Simulation summary

We ran optB88-vdW//rev-vdW-DF2 on the reaction C2H5* + O* → CH3CH* + OH* on the Pt(111) surface (remark: the same calculation in rev-vdW-DF2 missed its lab check) and found that its activation energy relative to the separately adsorbed reactants is 1.37 eV.
When the reaction Si2H6* + F* → SiH3SiH2* + HF* on Si-terminated hexagonal MoSi2(10-11) is calculated with r2SCAN+rVV10//rev-vdW-DF2 (remark: the same calculation in rev-vdW-DF2 missed its lab check), the activation energy relative to the separately adsorbed reactants is 1.62 eV.